Within r2SCAN, the SrPdP(10-10) surface (P63/mmc) (terminated by a half layer of Sr over PdP) is found to have an E_vac − EF of 2.52 eV.
Within r2SCAN, the Ba2F5(0 1 1) surface (Ibam) (terminated by a half layer of F over Ba) is found to have an E_vac − EF of 6.47 eV.
Within r2SCAN, the TiPdAl(10-10) surface (P63/mmc) (terminated by PdAl over 2 Ti) is found to have an E_vac − EF of 4.85 eV.
the NdOs4P12(2 1 1) surface (Im-3) (terminated by P over P and NdOs2) was studied in r2SCAN, where its E_vac − EF equals 4.34 eV.
the L10 MnPd(1 0 0) surface (terminated by Mn over Pd) was studied in r2SCAN, where its E_vac − EF equals 2.98 eV.
Within r2SCAN, the (100) surface of Nb3Rh (Pm-3n) (ending in half a plane of Nb over Nb2Rh) is found to have an E_vac − EF of 4.10 eV.
the D022 NbPd3(1 0 1) surface (I4/mmm) (terminated by a half layer of Pd over Pd and Nb) was studied in r2SCAN, where its E_vac − EF equals 4.56 eV.
Within r2SCAN, the ZrSb(1 0 0) surface (P213) (terminated by ZrSb over ZrSb) is found to have an E_vac − EF of 4.06 eV.
the Gd2Mo2C3(1 0 0) surface (C2/m) (terminated by Gd over Mo) was studied in r2SCAN, where its E_vac − EF equals 3.56 eV.
Within r2SCAN, the TiW7(1 1 0) surface (Im-3m) (terminated by TiW3 over 4 W) is found to have an E_vac − EF of 4.75 eV.
Within r2SCAN, the (13-3) surface of Sc3SbSe2 (C2/c) (ending in Sc3SbSe2 over Sc3SbSe2) is found to have an E_vac − EF of 3.44 eV.
the ZnPtSbO6(10-13) surface (P-31c) (terminated by a half layer of O over Zn, O, PtO, a half layer of O and SbO) was studied in r2SCAN, where its E_vac − EF equals 6.87 eV.